First-principles data

At the TM level, a selenium substitutional on bromine (Se(Br)) in vacancy-ordered double perovskite K2RuBr6 (sublattice concentration 1/24) shows a density of states within about 0.4 eV of the Fermi level of 0.387 states/eV per atom, a spin polarisation near the Fermi level of -64.37 %, a net spin moment of the cell of 5 μB and a largest spin moment on one atom of 1.408 μB.
At the DFT (LDA) level, a tin substitutional on aluminum (Sn(Al)) (site 1 of 2) in ordered Sc0.375In0.25Al0.375N (P2/m, No. 10) (sublattice concentration 1/6) (remark: doubtful: it includes the strain energy of another functional's geometry) shows a substitution energy of 4.20 eV.
At the HSEsol level, the (0 1 0) face of InAl2P2As (Cm, No. 8) (thickness t = 4.0 Å) shows a calculated band gap of 2.76 eV.
At the MACE-MPA-0+D3(BJ) (machine-learned potential) level, ordered Hf0.25Zr0.75S1.5Se0.5 (P2/m, No. 10) shows a shear modulus (Hill average) of 23.97 GPa, a Young's modulus (Hill average) of 59.23 GPa and a Poisson's ratio (Hill average) of 0.235.